First-principles data

Compound; Symmetry; Case; Functional; Remark; Result
HfZrTi2Si8; Cm; -; PET-MAD-S 1.6 (machine-learned potential); -; E_form -0.6 eV atom⁻¹
vacancy-ordered double perovskite TiRb₂Cl₆; -; (111) face, 5.9 Å thick film; PBEsol; doubtful: it includes the strain energy of another functional's geometry; specific surface energy 0.1 J m⁻²
LiNaGe₂Si₂N₆; Cm, No. 8; C_N center (next to 2 Ge), dopant: C, 16.7%; PBE; -; "a-axis length 5.599 angstrom; unit-cell parameter b 9.867 angstrom; unit-cell edge length c 5.043 angstrom; ⟨d⟩ from the doped site to its 2 NNs 1.879 angstrom; change in cell volume per atom 2.586 %"
CoNi4Si10; Immm; Zn substituting for Ni (site 2 of 2), 1 in 8; r2SCAN; -; substitution energy 3.5 eV
CdPb2Cl6; P-31m; -; PBEsol; -; "second-order elastic constant C33 41.99 GPa; second-order elastic constant C44 18.14 GPa; largest normal-mode wavenumber at the simulation cell's Brillouin-zone center 251.7 1/cm; isotropic Poisson ratio (VRH) 0.369; longitudinal wave speed c_L in a polycrystal 3.313 km s⁻¹; transverse elastic wave velocity in the polycrystal 1.511 km s⁻¹"
GaInPAs; P3m1, No. 156; Ge_Ga center (next to 4 As), 1-in-9 replacement; PBEsol; -; "a-axis length 4.081 angstrom; unit-cell edge length c 20.14 angstrom; ⟨d⟩ from the doped site to its 4 NNs 2.519 angstrom; change in cell volume per atom 0.788 %"
monoclinic CoGe; C2/m; (100) surface, 17.1 Å film; PBEsol; -; work function φ 4.6 eV
YLaO₃; P2/m, No. 10; -; vdW-DF; doubtful: it includes the strain energy of another functional's geometry; E_form -3.8 eV atom⁻¹
VZrS₄; P-6m2, No. 187; (0001) biaxial strain, ε_∥ = +1%; optB86b-vdW; -; "DOS within ~0.4 eV of E_F 0.436 states/eV per atom; spin polarization near the Fermi level -14.25 %; maximum spin magnetic moment on a single atom 0.763 μ_B"
ordered ZnS₀.₅Te₀.₅; R3m, No. 160; (11-20) face, 8.2 Å thick film; PBE; -; calculated lowest direct bandgap 1.810 eV
Ga₅InAs₆; Cm, No. 8; -; HSE06+D3(BJ); doubtful: the result may owe much to the strain of another method's geometry; calculated band-gap energy 0.7 eV
ordered Ga₀.₇₅Al₀.₂₅As; Cm, No. 8; (010) face, 9.9 Å thick film; LDA; -; "nearest-neighbor distance averaged over all atoms 2.418 angstrom; separation of the film's two opposite outermost atomic planes 8.358 angstrom; shortest interatomic distance 2.386 angstrom"